low quartz (silica), N-for-O substitution adjacent to an As-for-Si substitution, charge -1, spin 1/2, about C1 symmetry, nucleus: O with 1 Si at 1.60 Å and 1 As at 1.95 Å, 1.95 Å from the atom with the most spin | HSE06 (remark: this charge is never the stable one) | Fermi contact hyperfine coupling a_iso of ¹⁷O -109 MHz | ¹⁷O dipolar hyperfine coupling T (A∥ = a_iso + 2T) -39.5 MHz | spin density integrated over the atom's Voronoi cell 0.230 electrons | atomic s spin population ρs (PAW sphere) 0.013 electrons | site-projected net spin of p character (PAW sphere) 0.192 electrons
ferroelectric orthorhombic hafnium oxide, Si-for-Hf substitution, charge +1, spin 1/2, about C1 symmetry, nucleus: O with 1 Si at 1.87 Å and 2 Hf at 2.10 to 2.23 Å, 2.23 Å from the atom with the most spin | r²SCAN on HSE06 geometries (remark: the electron may be partly the host's own; in a test radical the isotropic part was over 25% off the all-electron value) | Fermi contact hyperfine coupling a_iso of ¹⁷O -59.5 MHz | ¹⁷O dipolar hyperfine coupling T (A∥ = a_iso + 2T) -43.8 MHz